Computed values

## NaPdTl2F6 (I4/mmm)
r2SCAN meta-GGA results
a: 5.947 angstrom
cell parameter along the c axis: 8.846 angstrom

## CsLiHgF₆ (P312, trigonal)
r2SCAN meta-GGA results
a: 5.418 angstrom
cell parameter along the c axis: 6.601 angstrom

## RbCrSe₂ (P3̄m1, trigonal), Cl_Se, substituted fraction x = 1/18
r2SCAN meta-GGA results
a: 3.859 angstrom
cell parameter along the c axis: 7.802 angstrom
mean dopant–neighbour distance over the 3 closest atoms: 2.799 angstrom
relative variation of the volume per atom: 0.560 %

## Zn2Sn2NAs3 (C2), P substituting for As (site 1 of 2), 1 in 12
r2SCAN meta-GGA results
a: 12.33 angstrom
length of lattice vector b: 5.610 angstrom
cell parameter along the c axis: 5.563 angstrom
mean dopant–neighbour distance over the 4 closest atoms: 2.523 angstrom
relative variation of the volume per atom: -0.687 %

## Hf2PdNi3Al2 (P3m1)
r2SCAN meta-GGA results
a: 4.100 angstrom
cell parameter along the c axis: 8.179 angstrom
ρ: 9.672 g cm⁻³
average nearest-neighbour interatomic distance: 2.505 angstrom
minimum nearest-neighbour distance: 2.442 angstrom

## GaAlNAs (Pmn21), Sn substituting for Al, 1 in 8
r2SCAN meta-GGA results
a: 3.560 angstrom
length of lattice vector b: 7.286 angstrom
cell parameter along the c axis: 4.969 angstrom
mean dopant–neighbour distance over the 3 closest atoms: 2.369 angstrom
relative variation of the volume per atom: 3.211 %

## Ag₅F₆ (C2/m, monoclinic)
DFT (PBEsol) results
a: 5.483 angstrom
length of lattice vector b: 9.704 angstrom
cell parameter along the c axis: 6.655 angstrom
ρ: 6.702 g cm⁻³
average nearest-neighbour interatomic distance: 2.287 angstrom
angle β between the conventional lattice vectors a and c: 113.9 °

## scheelite-type SrMoO₄ (I4₁/a, tetragonal), Mg_Sr, substituted fraction x = 1/4
DFT (PBEsol) results
a: 5.343 angstrom
cell parameter along the c axis: 11.71 angstrom
mean dopant–neighbour distance over the 8 closest atoms: 2.528 angstrom
relative variation of the volume per atom: -3.200 %

## V₅Cr₃ (P4/mmm, tetragonal)
r2SCAN meta-GGA results
a: 2.913 angstrom
cell parameter along the c axis: 11.73 angstrom
ρ: 6.855 g cm⁻³
average nearest-neighbour interatomic distance: 2.494 angstrom
minimum nearest-neighbour distance: 2.482 angstrom

## Bi₃SeS₃ (P2₁/m, monoclinic), N_Se, substituted fraction x = 1/4
r2SCAN meta-GGA results
a: 8.626 angstrom
length of lattice vector b: 4.046 angstrom
cell parameter along the c axis: 11.64 angstrom
mean dopant–neighbour distance over the 6 closest atoms: 2.660 angstrom
relative variation of the volume per atom: 0.711 %

## 1T-TaS2 (P-3m1), Sn substituting for Ta, 1 in 18
r2SCAN+D3(BJ) results
a: 3.394 angstrom
cell parameter along the c axis: 5.888 angstrom
mean dopant–neighbour distance over the 6 closest atoms: 2.525 angstrom
relative variation of the volume per atom: 1.187 %

## SrZrPd₂ (P4/mmm, tetragonal)
r2SCAN meta-GGA results
a: 3.441 angstrom
cell parameter along the c axis: 7.454 angstrom
ρ: 7.370 g cm⁻³
average nearest-neighbour interatomic distance: 2.952 angstrom
minimum nearest-neighbour distance: 2.820 angstrom

## rock-salt InP (Fm3̄m, cubic)
r2SCAN meta-GGA results
a: 5.494 angstrom

## Mn3AuN (Pm-3m), C substituting for N, 1 in 8
r2SCAN meta-GGA results
remark: not the ground state
a: 4.022 angstrom
mean dopant–neighbour distance over the 6 closest atoms: 2.004 angstrom
relative variation of the volume per atom: 0.245 %

## Co₂Ge (P4/nmm, tetragonal)
r2SCAN meta-GGA results
a: 3.532 angstrom
cell parameter along the c axis: 5.893 angstrom
ρ: 8.607 g cm⁻³
average nearest-neighbour interatomic distance: 2.373 angstrom
minimum nearest-neighbour distance: 2.351 angstrom
observed: Co2Ge (hexagonal, P63/mmc): density 8.91 g/cm³ (theoretical)

## Si₃C (Cmcm, orthorhombic)
r2SCAN meta-GGA results
a: 7.052 angstrom
length of lattice vector b: 9.915 angstrom
cell parameter along the c axis: 3.402 angstrom